{"formula": "tetragonal Mg3ZnO4", "sg": "P4/mmm", "case": "(110) slab, slab thickness = 4.3 Å", "xc": "DFT-PBE", "surface formation energy [J/m2]": 0.80}
{"formula": "La4S5O", "sg": "Cm", "case": "(010) surface, 8.6 Å film", "xc": "PBE+D3(BJ)", "remark": "doubtful: it includes the strain energy of another functional's geometry", "surface formation energy [J/m2]": 0.85}
{"formula": "orthorhombic Nb2WMo", "sg": "Cmmm", "case": "(010) slab, slab thickness = 4.5 Å", "xc": "DFT-r2SCAN", "remark": "doubtful: it includes the strain energy of another functional's geometry", "surface formation energy [J/m2]": 2.71}
{"formula": "zinc-blende ScN", "sg": "F-43m", "case": "(110) surface, 5.1 Å film", "xc": "DFT-PBE", "remark": "doubtful: it includes the strain energy of another functional's geometry", "surface formation energy [J/m2]": 1.56}
{"formula": "γ-titanium aluminide", "sg": "P4/mmm", "case": "(101) slab, slab thickness = 11.5 Å", "xc": "DFT (LDA)", "remark": "doubtful: it includes the strain energy of another functional's geometry", "surface formation energy [J/m2]": 1.97}
{"formula": "orthorhombic TiCrO4", "sg": "Cmmm", "case": "(100) slab, slab thickness = 12.7 Å", "xc": "PET-OMat-S (machine-learned potential)", "surface formation energy [J/m2]": 0.55}
{"formula": "RbPbI3", "sg": "Pnma", "case": "(010) surface, 7.1 Å film", "xc": "DFT-PBEsol", "surface formation energy [J/m2]": 0.20}
{"formula": "YAlO3", "sg": "R-3c", "case": "(11-20) surface, 8.0 Å film", "xc": "PET-MAD-S 1.6+D3(BJ) (machine-learned potential)", "surface formation energy [J/m2]": 1.80}